Calculated properties

Task: estimate the rVV10 result for a sheet of PbBr2 (space group R-3m) (2 layers).
Answer: E_vac − E_CBM 4.5 eV

Q: What does PET-OMAD-S (machine-learned potential) give for a (0001)-oriented surface of rubidium molybdenum telluride RbMo₃Te₃ (space group P6₃/m) (6.9 Å thick layer)?
A: The surface energy γ is 0.8 J/m2.

Task: estimate the r²SCAN result for a (110)-oriented surface of strontium boride (SrB₆) (space group Pm-3m) (8.9 Å thick layer).
Answer: workfunction 4.9 eV
Experiment gives SrB6 (Pm-3m) a work function of 2.67 eV (thermionic emission).

Q: What does GGA-PBEsol give for In₃As₂Sb(11-20) surface (space group P3m1) (6.6 Å thick layer)?
A: The avg. NN distance r_NN is 2.665 angstrom, the film thickness (nucleus to nucleus) is 5.236 angstrom and the separation of the closest pair of atoms is 2.617 angstrom.

Task: estimate the GGA-PBEsol result for substitutional Pb on the Fe site in scandium bismuth iron oxide Sc₂BiFeO₆ (space group R3) (on 1 of 4 sublattice sites).
Answer: total spin magnetic moment of the cell 14 μB and highest spin magnetic moment among all atomic sites 3.839 μB

Q: What does GGA-PBEsol give for a (10-10)-oriented surface of vanadium molybdenum nitride VMoN₂ (space group P-3m1) (9.6 Å thick layer)?
A: The surface energy γ is 2.4 J/m2.

Q: What does vdW-DF-C09 give for a two-dimensional crystal of SiV₂MoO₁₀ (space group P-4) (2-layer)?
A: The E_vac − E_CBM is 6.6 eV.

Q: What does PBE0@PBE give for a neutral Te vacancy defect in ordered GeS₀.₂₅Se₀.₅Te₀.₂₅ (space group Pm) (32-atom host supercell)?
A: The theoretical largest energy gap near the Fermi level is 1.404 eV and the theoretical electronic gap between occupied and empty levels is 1.404 eV.

Q: What does revPBE give for a (110)-oriented surface of ruthenium nickel germanide RuNiGe₂ (space group P4/mmm) (4.3 Å thick layer) (remark: doubtful: it includes the strain energy of another functional's geometry)?
A: The surface energy γ is 0.5 J/m2.

Task: estimate the LDA result for hcp scandium(10-10) surface (11.5 Å thick layer).
Answer: DOS near E_F (about ±0.2 eV) 2.022 states/eV per atom

Task: estimate the HSE06+D3(BJ) result for ordered Ge₀.₅Si₂.₅N₄ (space group R-3m).
Answer: theoretical largest energy gap near the Fermi level 3.813 eV and theoretical electronic gap between occupied and empty levels 3.813 eV

Q: What does GGA-PBE give for the (11-20) surface of Zn2SeTe (space group P3m1) (8.4 Å film)?
A: The theoretical E_g^dir is 1.846 eV.
Experiment gives bulk ZnSe0.5Te0.5 (alloy, F-43m) a band gap of 2.12 eV.

Q: What does LDA give for the (11-20) surface of h-ScN (space group P63/mmc) (9.2 Å film) (remark: doubtful: it includes the strain energy of another functional's geometry)?
A: The surface energy γ is 1.7 J/m2.

Q: What does PBEsol0 give for the (11-20) surface of SiGe (space group P3m1) (6.0 Å film, hydrogen-capped)?
A: The E_vac − E_VBM is 5.5 eV.

Q: What does GGA-PBEsol give for a neutral As vacancy defect in ordered GaAs₀.₂₅Sb₀.₇₅ (space group R3m) (32-atom supercell, elemental reference states)?
A: The ΔE_f is 2.5 eV.

Q: What does PBE+D3(BJ) give for a two-dimensional crystal of BiSbSeTe₂ (space group R3m) (3-layer) (remark: doubtful)?
A: The E_vac − E_CBM is 5.2 eV.

Task: estimate the RPBE result for substitutional In on the Cd site in zinc-blende cadmium(II) selenide (space group F-43m) (on 1 of 16 sublattice sites) (remark: doubtful: it includes the strain energy of another functional's geometry).
Answer: substitution energy 0.6 eV

Q: What does GGA-PBE give for Si substituting for In (site 2 of 3) in In3Al2AsSb4 (space group Cm) (1 in 9) (remark: doubtful)?
A: The substitution energy is 0.9 eV.

Task: estimate the r²SCAN result for Ni2GeSi (space group Pmm2) (remark: doubtful: it includes the strain energy of another functional's geometry).
Answer: formation energy from the elements -0.3 eV atom⁻¹

Task: estimate the GGA-PBEsol result for a two-dimensional crystal of Ta₃Br₆Cl₂ (remark: doubtful: the average over energy may be far from the value at the Fermi level itself, and can even change the other way).
Answer: DOS near E_F (about ±0.4 eV) 0.255 states/eV per atom

Q: What does LDA give for a two-dimensional crystal of gold monoiodide (AuI) (space group P4₂/ncm) (3-layer)?
A: The E_vac − E_CBM is 3.6 eV.

Task: estimate the GGA-PBEsol result for Ca₄CTeI₂(010) surface (space group C2/m) (10.4 Å thick layer).
Answer: theoretical E_g^dir 0.722 eV

Task: estimate the PET-OMat-S (machine-learned potential) result for ordered InP₀.₆As₀.₄ (space group R3m).
Answer: Hill-averaged shear modulus G_H 28.90 GPa, E_VRH 73.42 GPa, C11 97.63 GPa, C12 34.53 GPa, C13 27.50 GPa and C33 105.1 GPa

Q: What does GGA-PBE give for the (100) surface of FeNi2 (space group I4/mmm) (5.0 Å film)?
A: The surface energy γ is 2.4 J/m2.

Task: estimate the mBJ result for Zr2TiGeO8 (space group Pmmm).
Answer: theoretical band-gap energy 2.8 eV

Q: What does PW91 give for the (100) surface of HgGeSe2 (space group Pmn21) (9.8 Å film)?
A: The E_vac − E_CBM is 5.0 eV.

Q: What does r²SCAN give for substitutional Zr on the Nb site (site 1 of 3) in hafnium tantalum niobium nitride HfTa₂Nb₃N₆ (space group Pm) (on 1 of 6 sublattice sites)?
A: The DOS near E_F (about ±0.4 eV) is 0.286 states/eV per atom.

Task: estimate the GGA-PBEsol result for a neutral As vacancy defect in marcasite-type ruthenium diarsenide (supercell size: 24 atoms, chemical potential limit: Ru-rich).
Answer: ΔE_f 2.9 eV

Q: What does r2SCAN+SOC give for neutral H at an interstitial site in TiNi3-type ThPd₃ (supercell size: 32 atoms, chemical potential limit: Pd-rich) (remark: doubtful: it includes the strain energy of another functional's geometry)?
A: The ΔE_f is 0.3 eV.

Q: What does GGA-PBEsol give for the (001) surface of CdSb (space group Pbca) (8.7 Å film)?
A: The surface energy γ is 0.3 J/m2.

Task: estimate the GGA-PBE result for rutile-type iridium dioxide.
Answer: cell parameter a 4.537 angstrom and c-axis length 3.182 angstrom
In experiments on it, a = 4.49, c = 3.14 Å (rutile).

Task: estimate the LDA result for substitutional B on the Si site in MgZnSiO₄ (space group Imma) (on 1 of 8 sublattice sites).
Answer: total spin magnetic moment of the cell 0.964 μB and highest spin magnetic moment among all atomic sites 0.092 μB